DFT results

B2 Ba1 Hf1 O6 (R3̄c, rhombohedral) was studied in r2SCAN, where its G-modulus equals 38 GPa and its Young's modulus E equals 101 GPa.
B2 Cr1 Ir2 Ti1 (P6̄2m, hexagonal) was studied in r2SCAN, where its G-modulus equals 159 GPa and its Young's modulus E equals 398 GPa.